Calculated properties

Task: estimate the binary-encounter-Bethe (BEB) theory on Hartree-Fock orbitals with an ωB97M-V threshold result for gaseous Al(iBu)2 (name: diisobutylaluminium) (remark: not checked against measurements).
Answer: total electron ionization cross section at 50 eV 23.9 Å², total electron ionization cross section at 70 eV 25.0 Å², total electron ionization cross section at 100 eV 24.0 Å², total electron ionization cross section at 200 eV 18.7 Å², total electron ionization cross section at 500 eV 10.8 Å² and total electron ionization cross section at 1000 eV 6.49 Å²

Task: estimate the r2SCAN-D4//ωB97X-D3(BJ) result for the gas-phase ion-pair formation e⁻ + HfBr(NMe2)2 → HfBr(NMe2)⁺ + NMe2⁻ + e⁻ (remark: not checked against measurements).
Answer: thermodynamic threshold (T = 0 K) 9.89 eV

Task: estimate the r2SCAN+rVV10 result for acetone adsorbed on Si(100)-(2×1), with one H on each dimer atom (coverage 0.85 per nm², intact) (remark: at best metastable, as a reacted form is lower in r2SCAN+rVV10).
Answer: min. nonbonded d(O···Si), O in adsorbate, Si in surface 3.18 angstrom

Q: What does r2SCAN meta-GGA give for an O atom (bonded to 3 In and 1 Ga at 1.84 to 2.36 Å) in non-crystalline InGaZnO4 formed by cooling at 270 kelvin per picosecond (pristine, quenched model 4) (remark: such values missed their lab check; a learned potential made the glass)?
A: The ¹⁷O NMR quadrupolar coupling parameter C_Q is 2.58 MHz and the quadrupole asymmetry parameter η is 0.42.

Task: estimate the RPBE//rev-vdW-DF2 result for the reaction 1/2 [RhCl(CO)2]2(g) + 1/2 HCOOH(g) → Rh(s) + 1/2 CO2(g) + 2 CO(g) + HCl(g) (remark: this method missed its lab check, putting depositions too far uphill).
Answer: electronic energy change of the reaction, ΔE 1.61 eV, ΔrG at 200 °C, pi = 1 bar for every gas -0.22 eV, ΔrG at 300 °C, pi = 1 bar for every gas -0.55 eV and ΔrG at 400 °C, pi = 1 bar for every gas -0.88 eV

Q: What does ωB97X-D3(BJ) give for the transition state of the gas-phase abstraction Ru(CH2CHCHCH2)(PhEt) + OH → Ru(cyclo[C(CHCH3)CHCHCHCHCH])(CH2CHCHCH2) + H2O (doublet path; PhEt: ethylbenzene)?
A: The r(C–H) for the bond being broken is 1.40 angstrom, the bond order (Mayer) of the C–H bond undergoing cleavage is 0.49, the forming O–H bond length is 1.25 angstrom and the Mayer bond order (MBO) of the O–H bond being formed is 0.45.

Task: estimate the optB88-vdW//r2SCAN+rVV10 result for H2O adsorbed on a full inhibitor layer of aniline (bound by aniline → C6H6N* + ½ H2; 2.0 per nm²) on clean cobalt (0001) surface (simulation cell cross-section 1.47 nm²) (remark: r2SCAN+rVV10 missed its lab check on layers' densities and losses; includes a rearrangement of the surface).
Answer: E_ads of the molecule (negative = bound) -0.49 eV

Task: estimate the DD-PBE0 result for fluorine incorporated in place of oxygen in an amorphous oxide of In, Ga and Zn in the atomic ratio 1:4:1 (O site, d(O–Ga) = 1.85, 1.90, 2.13 Å and d(O–Zn) = 2.20 Å in the defect-free cell) (remark: a learned potential made the glass; not checked against measurements; one site in one model).
Answer: E_CBM - E(-1/+1) -0.19 eV

Q: What does HSE06 ΔSCF on r2SCAN+rVV10 geometries give for a surface O atom (bonded to Si, and to Hf of the adsorbate; level with the adsorbate-free surface's top heavy atom) beside the adsorbed product of the step (O)2HfCl2* + H2O → (O)2HfCl(OH)* + HCl (earlier: HfCl4 binds at O-H and loses Cl as HCl, then the grafted group loses Cl as HCl to another O-H) on a-SiO2 with OH coverage of 4.1 nm⁻² (coverage = 0.69/nm2) (remark: its lab check passed, but had no case like this; one small patch, and a learned potential made the glass; the surface is metastable, as it has a lower form; the product may have lower forms)?
A: The O 1s core ionization energy (relative to the vacuum level of the surface with no adsorbate, calibrated using one experimental peak) is 537.35 eV and the O 1s chemical shift referenced to the substrate's own O 1s line is -0.82 eV.

Q: What does r2SCAN meta-GGA give for the F_O–H_i pair in wurtzite beryllium oxide [#186] (most stable geometry for each charge state) (remark: not checked against measurements)?
A: The defect relaxation volume for q = 0 is 7.9 Å³, the formation energy sensitivity to equibiaxial tensile strain in the (001) plane for the defect with charge 0, ∂E_form/∂ε is -168 meV/%, the lowest slope of formation energy vs. tensile strain among defect orientations, uniaxial stress along [100], charge 0 is -85 meV/% and the strain sensitivity of the defect formation energy under [100] uniaxial tensile stress, signed maximum over orientations (q = 0) is -19 meV/%.

Task: estimate the transition-state theory on HSE06-D3(BJ)//r2SCAN+rVV10 result for the reaction O-H* + Ru(PhEt)(Et-chd) → O-Ru(PhEt)(Et-chd·H)* (Ru(PhEt)(Et-chd) = (1-ethyl-1,4-cyclohexadiene)(ethylbenzene)ruthenium) on amorphous HfO2 with 6.7×10¹⁴ OH/cm² (1.19 nm² surface unit cell, gas-phase pressure of 10 Pa) (remark: r2SCAN+rVV10 missed its lab check on sticking probabilities; a lower path may exist; a structure isn't fully relaxed; crowded by its periodic images; one patch of a glass that a learned potential made).
Answer: Arrhenius Ea of the reaction from the adsorbed state at 250 °C 1.55 eV, log10 of the forward rate constant from the adsorbed state (s⁻¹) at 250 °C -2.7, log10(k_−1/s⁻¹) for the reverse step at 250 °C 6.1 and log₁₀ of the forward reaction rate per surface site (s⁻¹) at 250 °C, back reaction ignored -3.0

Q: What does ωB97M-V//ωB97X-D3(BJ) give for the gas-phase dissociation SnF3(OH) → SnF3 + OH (remark: not checked against measurements)?
A: The bond dissociation energy (BDE) at 0 K is 3.60 eV.